surface reaction SiCl4* → SiCl3* + Cl* on silicon-terminated CoSi2(111) precovered with 1.8 PF3/nm², A = 1.12 nm² / harmonic transition-state theory on RPBE//rev-vdW-DF2 (remark: may be too fast, as any rise to the separated fragments isn't counted) / log10 of the probability of reaction per impinging gas molecule at 300 °C, provided the layer does not block it -19.9
*Ru(CO)4 → *Ru(CO)3 + *CO on Ru(0001) (CO precoverage 3.9 nm⁻²), A = 1.02 nm² / harmonic transition-state theory on optB88-vdW//rev-vdW-DF2 (remark: the same calculation in rev-vdW-DF2 missed its lab check on clean surfaces' barriers; the barrier may be far too high, as the top wasn't joined to the reactant; no saddle, as the path falls straight to the products; may be too fast, as any rise to the separated fragments isn't counted) / log10 of the probability of reaction per impinging gas molecule at 300 °C, provided the layer does not block it 0.0
CH3OH* → CH3O* + H* on EtCp-precovered Rh(111) (1.9 EtCp/nm²), A = 1.57 nm² / harmonic transition-state theory on r²SCAN+rVV10//rev-vdW-DF2 (remark: the same calculation in rev-vdW-DF2 missed its lab check on clean surfaces' barriers; any barrier to entering the layer is left out; the slab's lower magnetic state isn't used) / log10 of the probability of reaction per impinging gas molecule at 300 °C, provided the layer does not block it -2.7
SiH3N(CH3)2(a) → SiH2N(CH3)2(a) + H(a) on Si-terminated t-WSi2(112) predosed to a coverage of 18.5 W atoms/nm², A = 1.24 nm² / harmonic transition-state theory on RPBE//rev-vdW-DF2 (remark: the saddle has no imaginary mode on a rigid slab; the layer is metastable; may be too fast, as any rise to the separated fragments isn't counted) / log10 of the fraction of gas-phase collisions with the surface that lead to reaction at 300 °C 0.0
the reaction MoO2F2* → MoO2F* + F* on Mo(110) precovered with 10.7 F per nm², 1.12 nm² cell / harmonic transition-state theory on RPBE//rev-vdW-DF2 (remark: the layer has a lower arrangement that the search missed; the saddle has no imaginary mode on a rigid slab; the layer rearranges into a higher form than its reference, and a lower one may exist; an earlier saddle may be higher; may be too fast, as any rise to the separated fragments isn't counted) / log10 of the probability of reaction per impinging gas molecule at 300 °C, provided the layer does not block it 0.0
reaction Ni(CH2CHCH2)(Cp)* → Ni(cyclo[CCHCHCHCH])(CH2CHCH2)* + H* on Al/Ni-terminated NiAl(110) precovered with 22.4 Ni per nm², A = 0.94 nm² / harmonic transition-state theory on RPBE//rev-vdW-DF2 (remark: the barrier may be too high, as the path starts above the reactants' lowest state; only an estimate, as no saddle converged; may be too fast, as any rise to the separated fragments isn't counted) / log10 of the fraction of gas-phase collisions with the surface that lead to reaction at 300 °C -1.9
the reaction MoO2Cl2* → MoO2Cl* + Cl* on Si-terminated Mo3Si(110) precovered with 14.8 H per nm², 1.35 nm² cell / harmonic transition-state theory on rev-vdW-DF2 (remark: this method missed its lab check on clean surfaces' barriers; the layer rearranges into a higher form than its reference, and a lower one may exist; may be too fast, as any rise to the separated fragments isn't counted) / log10 of the probability of reaction per impinging gas molecule at 300 °C, provided the layer does not block it 0.0
the reaction SiHCl3* → SiCl3* + H* on Si-terminated tetragonal MoSi2(112) precovered with 8.1 Cl per nm², 1.24 nm² cell / harmonic transition-state theory on r²SCAN+rVV10//rev-vdW-DF2 (remark: the same calculation in rev-vdW-DF2 missed its lab check on clean surfaces' barriers; the layer has a lower arrangement that the search missed; the surface itself rearranges; the layer rearranges into a higher form than its reference, and a lower one may exist; may include a further rebuilding of the surface; may be too fast, as any rise to the separated fragments isn't counted) / log10 of the probability of reaction per impinging gas molecule at 300 °C, provided the layer does not block it -21.9
(CH3)3CNH2* → CH3C(CH2)(CH3)NH2* + H* on Ir(111) at a MeCp precoverage of 1.9 nm⁻², A = 1.61 nm² / harmonic transition-state theory on optB88-vdW//rev-vdW-DF2 (remark: the same calculation in rev-vdW-DF2 missed its lab check on clean surfaces' barriers; any barrier to entering the layer is left out; may be too fast, as any rise to the separated fragments isn't counted) / log10 of the probability of reaction per impinging gas molecule at 300 °C, provided the layer does not block it -1.3
surface reaction Si3H8* → SiH3SiHSiH3* + H* on silicon-terminated TaSi2(10-12) precovered with 3.9 N(CH3)2/nm², A = 1.53 nm² / harmonic transition-state theory on RPBE//rev-vdW-DF2 (remark: the saddle has no imaginary mode on a rigid slab; the layer rearranges into a higher form than its reference, and a lower one may exist; the saddle is mainly another motion than the bond's breaking) / log10 of the probability of reaction per impinging gas molecule at 300 °C, provided the layer does not block it -27.1
the reaction Ru(Me-amd)2(CO)2* → Ru(Me-amd)2(CO)* + CO* on Al-terminated RuAl(100) precovered with 1.9 Me-amd per nm², 1.61 nm² cell, Me-amd: N,N'-dimethylacetamidinate / harmonic transition-state theory on optB88-vdW//rev-vdW-DF2 (remark: the same calculation in rev-vdW-DF2 missed its lab check on clean surfaces' barriers; any barrier to entering the layer is left out; DFT didn't follow the whole path; may be too fast, as any rise to the separated fragments isn't counted) / log10 of the probability of reaction per impinging gas molecule at 300 °C, provided the layer does not block it 0.0
reaction Al(CH3)3* → Al(CH3)2* + CH3* on Al-terminated θ-CuAl2(001) precovered with 3.8 (Cp) per nm², A = 1.83 nm² / harmonic transition-state theory on optB88-vdW//rev-vdW-DF2 (remark: the same calculation in rev-vdW-DF2 missed its lab check on clean surfaces' barriers; the barrier may be far too high, as the path may not begin at the reactant's lowest pose; the surface itself rearranges; the layer rearranges into a higher form than its reference, and a lower one may exist; the search may have missed a lower arrangement of the layer) / log10 of the probability of reaction per impinging gas molecule at 300 °C, provided the layer does not block it -12.4
PtF6(ads) → PtF5(ads) + F(ads) on Si-terminated PtSi(011), axes b < a < c, at an Cl precoverage of 5.7 nm⁻², A = 1.58 nm² / harmonic transition-state theory on optB88-vdW//rev-vdW-DF2 (remark: the same calculation in rev-vdW-DF2 missed its lab check on clean surfaces' barriers; the surface itself rearranges; the layer rearranges into a higher form than its reference, and a lower one may exist; any barrier to entering the layer is left out; no saddle, as the path falls straight to the products; may be too fast, as any rise to the separated fragments isn't counted; further bonds break past the saddle) / log10 of the probability of reaction per impinging gas molecule at 300 °C, provided the layer does not block it 0.0
Rh(CH2CHCH2)(CO)2* ⟶ Rh(CH2CHCH2)(CO)* + CO* on Al/Rh-terminated RhAl(110) with a C2H5 areal density of 4.0 per nm², A = 1.01 nm² / harmonic transition-state theory on RPBE//rev-vdW-DF2 (remark: may be too fast, as any rise to the separated fragments isn't counted) / log10 of the probability of reaction per impinging gas molecule at 300 °C, provided the layer does not block it -10.2
AlCl3(a) → AlCl2(a) + Cl(a) on Al-terminated Al3Ta(110) predosed to a coverage of 5.7 I atoms/nm², A = 1.4 nm² / harmonic transition-state theory on optB88-vdW//rev-vdW-DF2 (remark: the same calculation in rev-vdW-DF2 missed its lab check on clean surfaces' barriers; any barrier to entering the layer is left out; may be too fast, as any rise to the separated fragments isn't counted) / log10 of the probability of reaction per impinging gas molecule at 300 °C, provided the layer does not block it -0.1
surface reaction AlCl3* → AlCl2* + Cl* on aluminum-terminated Al3Ti(110) precovered with 8.6 CH3/nm², A = 1.4 nm² / harmonic transition-state theory on r²SCAN+rVV10//rev-vdW-DF2 (remark: the same calculation in rev-vdW-DF2 missed its lab check on clean surfaces' barriers; the layer has a lower arrangement that the search missed; the barrier may be far too high, as the path may not begin at the reactant's lowest pose; the surface itself rearranges; counts from the reactant's rearranged layer; the top may be too high, as its layer is in a higher form than the reactant's; the layer is metastable; only an estimate, as no saddle converged; may be too fast, as any rise to the separated fragments isn't counted) / log10 of the probability of reaction per impinging gas molecule at 300 °C, provided the layer does not block it -15.0
the reaction Co(CO)3(NO)* → Co(CO)2(NO)* + CO* on Co/Si-terminated CoSi(100) precovered with 12.8 H per nm², 1.17 nm² cell / harmonic transition-state theory on optB88-vdW//rev-vdW-DF2 (remark: the same calculation in rev-vdW-DF2 missed its lab check on clean surfaces' barriers; the layer rearranges into a higher form than its reference, and a lower one may exist; the barrier may be far too high, as the top wasn't joined to the reactant; no saddle, as the path falls straight to the products; may be too fast, as any rise to the separated fragments isn't counted) / log10 of the probability of reaction per impinging gas molecule at 300 °C, provided the layer does not block it -4.6
reaction AlH3(N(CH3)3)* → AlH3* + N(CH3)3* on Al/Co-terminated CoAl(110) precovered with 17.6 Co per nm², A = 0.91 nm² / harmonic transition-state theory on optB88-vdW//rev-vdW-DF2 (remark: the same calculation in rev-vdW-DF2 missed its lab check on clean surfaces' barriers; the barrier may be far too high, as the path may not begin at the reactant's lowest pose; the path may rise further; only an estimate, as no saddle converged; may be too fast, as any rise to the separated fragments isn't counted; further bonds break past the saddle) / log10 of the fraction of gas-phase collisions with the surface that lead to reaction at 300 °C -7.4